DFT results

| Compound | System | Functional | Remark | r_min(Ag–F), charge state q = 0 [Å] | off-centre displacement of the Ag atom at charge 0 [Å] | r_min(Ag–F), charge state q = -1 [Å] | off-centre displacement of the Ag atom at charge -1 [Å] | r_min(Ag–F), charge state q = -2 [Å] | off-centre displacement of the Ag atom at charge -2 [Å] |
|---|---|---|---|---|---|---|---|---|---|
| beta-YF₃ | Ag_{Y} center | HSE06 | this charge state isn't settled | 2.03 | 0.41 | 2.13 | 0.47 | 2.42 | 0.09 |